DFT results

When randomly placed Si atoms on Rh sites in rhodium silicide (RhSi) (Pnma) (6.0 per 100 lattice sites, or 12% of the Rh sites) is calculated with GGA-PBEsol (remark: a cell changed shape, which a film might not allow), the calculated density is 7.31 g/cm³ and the volume dilatation referred to a perfect lattice of as many sites (uncertain by no less than 0.5 percentage points) is 2.7 %.
When polar o-Hf0.5Zr0.5O2 co-doped on the cation sublattice with Y (12.5%) and Nb (12.5%) (stress-free, one quasi-random Hf12Zr12Y4Nb4O64 cell) is calculated with r²SCAN+rVV10, the theoretical density is 7.642 g/cm³ and the effective frequency of the polar phonons is 294 cm^-1.
When wurtzite AlN with Ga on 83.3% of the cation sites (stress-free, one quasi-random Ga40Al8N48 cell) is calculated with r²SCAN+rVV10, the theoretical density is 5.705 g/cm³, the effective polar phonon frequency perpendicular to c is 575 cm^-1 and the effective polar phonon frequency along the c axis is 549 cm^-1.
When polar orthorhombic (Pca21) Hf0.5Zr0.5O2 with Mn on 9.38% of the cation sites and compensating vacancies on 4.69% of the O sites (stress-free, one quasi-random Zr15Hf14Mn3O61 cell) is calculated with r²SCAN+rVV10, the theoretical density is 7.781 g/cm³ and the effective frequency of the polar phonons is 287 cm^-1.
When aluminum–cerium co-doped tetragonal Hf0.5Zr0.5O2 (P42/nmc), on 12.5% and 6.25% of cation sites respectively, with 3.12% of O sites vacant as compensation (stress-free, one quasi-random Hf13Zr13Al4Ce2O62 cell) is calculated with r²SCAN+rVV10 (remark: the tetragonal cell is distorted, and is tetragonal only on average), the theoretical density is 7.579 g/cm³ and the effective frequency of the polar phonons is 274 cm^-1.
When wurtzite AlN with Sc on 50% of the cation sites, with the dopants filling whole columns along c (stress-free, Al24Sc24N48 cell) is calculated with r²SCAN+rVV10, the theoretical density is 3.456 g/cm³, the effective polar phonon frequency perpendicular to c is 596 cm^-1 and the effective polar phonon frequency along the c axis is 418 cm^-1.
We ran r²SCAN+rVV10 on wurtzite GaN with 8.33% La on the cation sublattice ((0001) film at +3% biaxial strain, one quasi-random Ga44La4N48 cell) and found that its theoretical density is 5.947 g/cm³, its effective polar phonon frequency perpendicular to c is 461 cm^-1 and its effective polar phonon frequency along the c axis is 455 cm^-1.
We ran r²SCAN+rVV10 on t-HfO2:La (P42/nmc) with 6.25% La on the cation sublattice and 1.56% charge-compensating V_O on the O sublattice (clamped to the polar phase's (111) plane at -3% biaxial strain, in its own lowest orientation, one quasi-random Hf30La2O63 cell) (remark: the tetragonal cell is distorted, and is tetragonal only on average) and found that its theoretical density is 10.381 g/cm³ and its effective frequency of the polar phonons is 235 cm^-1.